Computed values

Calculations on a free-standing (111) film of 5 cation layers cut from cubic P-43m ZrO2 (at -4.5% biaxial strain, bare, held to its symmetry) with r²SCAN+rVV10 (remark: not checked against measurements; keeps its phase only while its symmetry is held) yield a surface energy (mean of both faces, relative to the equally strained crystal) of 1.00 J/m2, an energy relative to the bulk monoclinic (P21/c) phase without strain of 457.2 meV per cation, an energy above the lowest structure found for this film of 37 meV per cation and a vacuum level at the polarization's positive face minus that at its negative face of 0.36 eV.